* Hg3Cd8OsTe12 (space group P1): HSE06 calculated band gap 0.63 eV
* tetradymite (Bi14Te13S8) (space group R-3): r2SCAN+D4 magnetic moment 0.00 μB per atom
* ordered MgSe0.5S0.5 (space group I-42d): HSE06 calculated band gap 4.00 eV
* SrMg8Hg7Zn16S32 (space group P-42m), (110) surface: r²SCAN surface energy 0.47 J/m²
* pyrite-type SnN2: r²SCAN density 7.39 g/cm³, energy above competing phases 360 meV/atom, cohesive energy 3.91 eV/atom
* TlCa2Cl5 (space group P21/c): optB88-vdW density 3.83 g/cm³, energy above competing phases 3 meV/atom
* Na2AgSb (space group Cmcm): G0W0@r2SCAN calculated band gap by G0W0 1.24 eV
* Zr4Co3Ni (space group Im-3m): r²SCAN volume 16.5 Å³ per atom
* orthorhombic perovskite SrNbO3, (001) surface: r2SCAN+rVV10 surface energy 1.65 J/m²
* Cs2SiS3 (space group C2/m): DD-RSH-CAM with spin-orbit coupling calculated excess of the least direct gap over the band gap by DD-RSH-CAM 0.04 eV
* gamma-Ag5Cd8, (321) surface: r²SCAN surface energy 0.87 J/m²
* Ba3IrN3 (space group P63/m): r²SCAN density 6.72 g/cm³, energy above competing phases 52 meV/atom, cohesive energy 4.56 eV/atom, states at Fermi level 0.30 per eV per atom
* LaTi7O16 (space group Immm): r2SCANh density 4.55 g/cm³, energy above competing phases 162 meV/atom
* ordered SnSe0.75S0.25 (space group Pm): the study of doping limits (r2SCAN+rVV10, against HSE06's band edges) n-type doping limit below the conduction-band bottom 0.024 eV, p-type doping limit above the valence-band top -0.44 eV
* BaSrBiInO6 (space group F-43m): r²SCAN magnetic moment 0.00 μB per atom
* low-temperature argyrodite Cu8GeS6, (110) surface: r²SCAN (remark: on (110), next to Cu) energy of CH4's fragments side by side in r2SCAN 1.45 eV